Task: estimate the DFT (r2SCAN) result for the neutral tin vacancy (V_Sn) in Sc₂Ni₂Sn in P4/mbm, No. 127 (Sn-rich) (remark: ends as Ni on Sn's site beside a vacancy of Ni).
Answer: ΔE_f 2.3 eV

Q: What does DFT (r2SCAN) give for the neutral nickel vacancy (V_Ni) in LaNi₂Si₂ in I4/mmm, No. 139 (Ni-rich)?
A: The ΔE_f is 1.6 eV.

Task: estimate the r2SCAN+U result for the neutral oxygen vacancy (V_O) in spinel CoFe₂O₄ in Fd3̄m, No. 227 (O-rich).
Answer: ΔE_f 4.5 eV

Q: What does r2SCAN+rVV10 give for the neutral sulfur vacancy (V_S) in C₂H₈BiGeNS₄ in P2₁, No. 4 (2a site (0.07, 0.54, 0.28), S-rich conditions)?
A: The ΔE_f is 1.6 eV.

Q: What does DFT (r2SCAN) give for the neutral barium vacancy (V_Ba) in Ba₄HfO₆ in R3̄c, No. 167 (6a site (0, 0, 0.25), Ba-rich conditions)?
A: The ΔE_f is 6.4 eV.

Q: What does DFT (r2SCAN) give for the neutral zirconium vacancy (V_Zr) in Ruddlesden-Popper Ba₂ZrO₄ (Zr-rich)?
A: The ΔE_f is 15.6 eV.

Task: estimate the DFT (r2SCAN) result for the neutral niobium vacancy (V_Nb) in Nb₂CP in P6₃/mmc, No. 194 (Nb-rich).
Answer: ΔE_f 3.6 eV

Task: estimate the DFT (r2SCAN) result for the neutral arsenic vacancy (V_As) in ordered GaAs₀.₇₅P₀.₂₅ in P4̄3m, No. 215 (As-rich).
Answer: ΔE_f 3.9 eV

Q: What does r2SCAN+U give for the neutral barium vacancy (V_Ba) in Ba₂CoWO₆ in Fm3̄m, No. 225 (Ba-rich)?
A: The ΔE_f is 8.2 eV.

Q: What does r2SCAN+U give for the neutral chromium vacancy (V_Cr) in CrNbF₆ in I4/mmm, No. 139 (Cr-rich)?
A: The ΔE_f is 1.1 eV.

Task: estimate the DFT (r2SCAN) result for the neutral palladium vacancy (Vac_Pd) in VPd₂ in Immm, No. 71 (Pd-rich).
Answer: ΔE_f 2.0 eV

Task: estimate the DFT (r2SCAN) result for the neutral magnesium vacancy (V_Mg) in MgAl₂O₄ spinel (Mg-rich).
Answer: ΔE_f 9.9 eV

Q: What does r2SCAN+rVV10 give for the neutral bismuth vacancy (V_Bi) in rhombohedral Bi₂Te₃ (Bi-rich)?
A: The ΔE_f is 2.2 eV.

Task: estimate the DFT (r2SCAN) result for a neutral Co vacancy in YCo2B2 in I4/mmm (Co-rich).
Answer: ΔE_f 3.3 eV

Task: estimate the r2SCAN+rVV10 result for the neutral antimony vacancy (V_Sb) in Sr₂Sb in I4/mmm, No. 139 (Sb-rich).
Answer: ΔE_f 4.3 eV

Task: estimate the DFT (r2SCAN) result for the neutral strontium vacancy (V_Sr) in Sr₃In₅ in Cmcm, No. 63 (Wyckoff 4c, x = 0, y = 0.13, z = 0.25, strontium-rich).
Answer: ΔE_f 2.4 eV

Task: estimate the DFT (r2SCAN) result for a neutral O vacancy in SrNb2O4 in Pbcm (site 4d at 0.49 0.65 0.25, O-rich).
Answer: ΔE_f 5.9 eV

Q: What does DFT (r2SCAN) give for a neutral Zn vacancy in Ni2ZnGe in Fm-3m (Zn-rich) (remark: ends as Ni on Zn's site beside a vacancy of Ni)?
A: The ΔE_f is 0.1 eV.

Task: estimate the DFT (r2SCAN) result for the neutral phosphorus vacancy (V_P) in MgSnP₂ in I4̄2d, No. 122 (P-rich).
Answer: ΔE_f 2.1 eV

Q: What does DFT (r2SCAN) give for the neutral silicon vacancy (V_Si) in Fe₁₁Si₅ in Pm3̄m, No. 221 (1a site (0, 0, 0), Si-rich conditions)?
A: The ΔE_f is 0.2 eV.

Q: What does DFT (r2SCAN) give for the neutral magnesium vacancy (V_Mg) in karrooite (MgTi₂O₅) in Cmcm, No. 63 (Mg-rich)?
A: The ΔE_f is 8.7 eV.

Task: estimate the r2SCAN+U result for the neutral nickel vacancy (V_Ni) in NiScAlO₄ in Imma, No. 74 (Ni-rich).
Answer: ΔE_f 4.5 eV

Task: estimate the DFT (r2SCAN) result for a neutral Fe vacancy in Heusler Fe2TiSn in Fm-3m (Fe-rich).
Answer: ΔE_f 0.2 eV

Task: estimate the r2SCAN+rVV10 result for the neutral tellurium vacancy (V_Te) in Ba₄In₂Te₂S₅ in P4/mbm, No. 127 (Te-rich).
Answer: ΔE_f 2.3 eV

Task: estimate the DFT (r2SCAN) result for the neutral chromium vacancy (V_Cr) in Rb₂BaCr₂O₈ in R3̄m, No. 166 (Cr-rich).
Answer: ΔE_f 10.3 eV

Q: What does DFT (r2SCAN) give for a neutral O vacancy in Cu5Sc5O13 in P1 (site 1a at 0.9 0.05 0.8, O-rich)?
A: The ΔE_f is 1.3 eV.

Q: What does r2SCAN+rVV10 give for a neutral Sb vacancy in AlSb in F-43m (Sb-rich)?
A: The ΔE_f is 4.2 eV.

Task: estimate the DFT (r2SCAN) result for the neutral oxygen vacancy (V_O) in Ag₃TaO₄ in C2/c, No. 15 (Wyckoff position 8f (0.14, 0.27, 0.73), in the O-rich limit).
Answer: ΔE_f 3.2 eV

Q: What does DFT (r2SCAN) give for the neutral titanium vacancy (V_Ti) in L12 TiRh₃ (Ti-rich)?
A: The ΔE_f is 4.8 eV.

Task: estimate the DFT (r2SCAN) result for the neutral palladium vacancy (V_Pd) in vysotskite (PdS) in P4₂/m, No. 84 (Wyckoff 2c, x = 0, y = 0.5, z = 0, palladium-rich).
Answer: ΔE_f 2.6 eV

Task: estimate the DFT (r2SCAN) result for a neutral lattice vacancy (V_Al) in Al in Fm3̄m, No. 225 (Al-rich).
Answer: ΔE_f 0.7 eV
In experiments on Al (fcc, Fm-3m), the vacancy formation energy is 0.67 eV.

Task: estimate the DFT (r2SCAN) result for the neutral nitrogen vacancy (V_N) in CsMn(SCN)₃ in P2₁/c, No. 14 (in the nitrogen-rich limit, 4e position at fractional coordinates 0.28, 0.59, 0.47).
Answer: ΔE_f 2.6 eV